crystal & space group & case & theory & result \\
\hline
CaNiO₃ & R3̄, rhombohedral & - & r2SCAN+U & calculated band gap 1.74 eV \\
Na₂PbHg₃Cl₁₂ & C2/m, monoclinic & (001) surface plane & HSE06, with the vacuum from r2SCAN+rVV10 & ionisation energy by HSE06 8.43 eV; electron affinity by HSE06 at the most stable face 5.79 eV \\
GeWO₄ & P2₁3, cubic & - & HSE06 & calculated band gap 4.81 eV \\
InAs–6% GaAs solid solution with 10^19.39 cm⁻³ Hg doping, grown at 900 °C (anion share 0.53) & - & - & r2SCAN & log10 of the holes per cm³ 19.38; log10 of the compensating charge per cm³ 17.2; supersaturation 0.176 eV \\